monoclinic ordered Cu₂Si₀.₅Ge₀.₅Te₃ [Cm, no. 8], -2.4% (100) biaxial strain / AM05 / density of states within about 0.4 eV of the Fermi level 0.238 states/eV per atom
pyrite-type SiP2 [Pa-3] / GGA-PBEsol / density of states within about 0.4 eV of the Fermi level 0.130 states/eV per atom
V2MoWS8 [Pmm2], on the lattice of Ta2MoWS8 / LDA / density of states within about 0.4 eV of the Fermi level 0.546 states/eV per atom
TaV5Nb [P-1], at 20 GPa / GGA-PBEsol / density of states within about 0.4 eV of the Fermi level 1.341 states/eV per atom
CuCoF4 [Immm] / GGA-PBEsol / density of states within about 0.4 eV of the Fermi level 0.819 states/eV per atom / spin polarisation near the Fermi level -32.06 % / largest spin moment on one atom 2.805 μB
triclinic Pb₂AgCu₃S₄Se₂ [P1, no. 1] / LDA / density of states within about 0.4 eV of the Fermi level 0.616 states/eV per atom
Ta8NiC4S8 [R-3m] / r²SCAN / density of states within about 0.4 eV of the Fermi level 0.257 states/eV per atom / spin polarisation near the Fermi level -14.37 % / largest spin moment on one atom 1.175 μB
cubic intermetallic PuIn₃ [Pm3̄m, no. 221] / HSE06 / density of states within about 0.4 eV of the Fermi level 0.882 states/eV per atom / largest spin moment on one atom 5.211 μB
trigonal scandium titanium bismuth phosphide ScTi₃Bi₂P₂ [P3m1, no. 156], P3m1-type order, 26% pairs of dissimilar atoms / rMS-RPBEl (remark: doubtful: a label or description may not fit the structure that was computed) / density of states within about 0.4 eV of the Fermi level 0.598 states/eV per atom
trigonal tantalum niobium chromium carbide Ta₃Nb₂CrC₆ [P3m1, no. 156] / r²SCAN / density of states within about 0.4 eV of the Fermi level 0.305 states/eV per atom / spin polarisation near the Fermi level -1.61 % / largest spin moment on one atom 2.177 μB
orthorhombic Nb₂Co₂GeGa [Pmc2₁, no. 26] / SG4 / density of states within about 0.4 eV of the Fermi level 0.721 states/eV per atom
orthorhombic intermetallic Mg₃HfTi₂Ag₆ [Cmmm, no. 65] / HSE06 / density of states within about 0.4 eV of the Fermi level 0.446 states/eV per atom / spin polarisation near the Fermi level 6.45 % / largest spin moment on one atom 1.256 μB